DFT results

wurtzite GaN with Zn on 8.33% of the cation sites and O on 8.33% of the anion sites (stress-free, one quasi-random Ga44Zn4N44O4 cell, single domain) was studied in r2SCAN+rVV10 (remark: not checked against measurements), where its elastic tensor component C11 equals 345 GPa, its elastic tensor component C12 equals 135 GPa, its elastic tensor component C13 equals 100 GPa, its elastic tensor component C33 equals 383 GPa and its elastic tensor component C44 equals 90 GPa.
Within r2SCAN+rVV10, wurtzite-structure AlN with 33.3% of its cation sites occupied by La (single-domain (0001) epitaxial film, 0% biaxial strain, alloy modeled by one Al32La16N48 SQS) (remark: not checked against measurements) is found to have an elastic tensor component C11 of 201 GPa, an elastic tensor component C12 of 114 GPa, an elastic tensor component C13 of 102 GPa, an elastic tensor component C33 of 239 GPa and an elastic tensor component C44 of 43 GPa.